Formula, Space group, Case, Functional, Remark, Calculated smallest direct gap [eV]
GeSiO4, "Cmmm, No. 65", "[001], [100] shear strain component = +1.5%", vdW-DF-cx, -, 2.456
Ga2AlP3, "Pmm2, No. 25", -, HSE, -, 2.285
AsS2, "C2/m, No. 12", fixed SbS2 cell, TASK, -, 1.686
MgY2F8, "C2/m, No. 12", +1.5% uniaxial strain parallel to [010], GGA-PBEsol, -, 7.284
Sc2InAlN4, "P3m1, No. 156", -, GGA-PBEsol, -, 1.724
Ga6N5As, "P31m, No. 157", -, HSE, -, 2.148
Zr3Se4Te2, P-3m1, on the lattice of Sn3Se4Te2, r²SCAN+rVV10, doubtful: the gap is so narrow that the bands may be crossed or inverted, 0.460
BaMg2N2, P-3m1, at 12 GPa, MS-B86bl, -, 1.425
Ge4SSeTe2, "R3m, No. 160", -, rev-vdW-DF2, -, 0.997
Li2InGaSe4, "I-4, No. 82", at 3 GPa, B3LYP, -, 3.194
C2F6O3, "P-1, No. 2", -, HSE06+D3(BJ), -, 7.828
BaMg2O3, "Immm, No. 71", -, QSGW, -, 6.612